Computed values

formula, system, theory, remark, relative energy of the initial configuration (zero: neutral passivated defect alone + gaseous H₂) [eV], saddle-point energy measured from the neutral passivated site and a gas-phase H₂ molecule at infinite separation [eV]
O dangling bond on a single Si near the SiO₂/Si(001) interface (model 3), "5.3 Å into the amorphous SiO2 from interface 1, total charge 0, reaction: O-H + H′2 → O-H′ + HH′", HISS, one path at one site in one model; the same calculation in HSE06 missed its lab check, 0.12, 3.15